Simulation summary

1. Cs2MgC2O6 (#166): vdW-DF3-opt2 hole mass (harmonic mean over directions) 1.937 m_e
2. LiAgGa2S4 (#82): r2SCAN+D3(BJ)-ATM (remark: doubtful) hole mass (harmonic mean over directions) 1.786 m_e